{"compound": "Al2WO6", "space_group": "P-31m", "system": "temperature: 1600", "method": "PET-MAD, by classical dynamics", "linear thermal expansivity α averaged over 300–1600 K in MD with a foundation potential [ppm/°C]": 9.2}
{"compound": "MgTaN2", "space_group": "Cmcm", "system": "temperature: 1600", "method": "PET-MAD, by classical dynamics", "linear thermal expansivity α averaged over 300–1600 K in MD with a foundation potential [ppm/°C]": 10.2}